Crystal, Symmetry, Case, Theory, Remark, Enthalpy of formation [eV/atom], experiment
O6SnSr2Zr, No. 25, -, DFT-PBEsol, -, -2.85, -
BF4Li, No. 63, -, DFT-PBE, -, -2.95, BF4Li (P3121): formation enthalpy = -1838.4 kJ/mol (298 K)
ordered Ba0.5Ca0.5HfO3, No. 123, -, DFT-PBEsol, -, -3.42, -
Ge2BiGaS5, P3m1, -, rev-vdW-DF2, doubtful: it relaxed to a cell whose proportions differ from the given one's by over 8%, -0.41, -
hexagonal GeSb4Te7, No. 164, -, DFT (LDA), doubtful: it includes the strain energy of another functional's geometry, -0.10, "formation enthalpy = -135.32 kJ/mol (layered tetradymite-like, 298 K, silver-saturated, extrapolated from 455-505 K, EMF of galvanic cells)"
MoPtTe4, No. 187, -, rev-vdW-DF2, -, -0.13, -
CZr, No. 187, -, DFT-r2SCAN, -, -0.31, CZr (Fm-3m): formation enthalpy = -44.4 kcal/mol (298 K)
AlO7ScSi2, No. 5, -, DFT-PBEsol, -, -3.10, -
ordered NaTa0.5Nb0.5O3, No. 25, -, SCAN, doubtful: it includes the strain energy of another functional's geometry, -2.85, -
Ca5OS4, No. 139, -, DFT-PBEsol, -, -2.27, -
InSe4Ta, No. 187, -, r²SCAN+D3(BJ), -, -0.52, -
GeO4Zr, No. 65, -, DFT-PBE, -, -2.43, -
ordered Ba0.5Sr0.5ZrO3, No. 65, -, DFT-PBEsol, -, -3.38, -
ordered In0.5Ga0.5Sb0.5As0.5, No. 25, -, WC, doubtful: it includes the strain energy of another functional's geometry, -0.13, -
CSnTlV, No. 156, -, DFT-PBEsol, doubtful: it includes the strain energy of another functional's geometry, 0.98, -
MgZnO2, P3m1, P3m1 order with 33% unlike pairs, r²SCAN+D3(BJ), doubtful: it includes the strain energy of another functional's geometry, -2.27, -
LaY, R-3m, -, DFT-r2SCAN, doubtful: it includes the strain energy of another functional's geometry, 0.01, -
ordered WS1.5Se0.5, No. 11, -, MACE-MPA-0+D3(BJ) (machine-learned potential), -, -0.86, -
Cd2S2SeZn, No. 156, -, DFT (LDA), doubtful: it includes the strain energy of another functional's geometry, -0.60, -
ordered Hf0.5Zr0.5SiO4, No. 3, -, MACE-MPA-0 (machine-learned potential), -, -3.01, -
Zn6S5Se, P3m1, -, WC, doubtful: it includes the strain energy of another functional's geometry, -0.80, -
Al6Fe2HoMn4, No. 71, -, DFT-PBE, -, -0.29, -
ordered Sn0.5Ge0.5SSe, No. 164, -, MACE-MPA-0 (machine-learned potential), doubtful: it includes the strain energy of another functional's geometry, -0.23, -
K3Na3Bi2, P-6m2, -, r²SCAN+D3(BJ), -, -0.48, -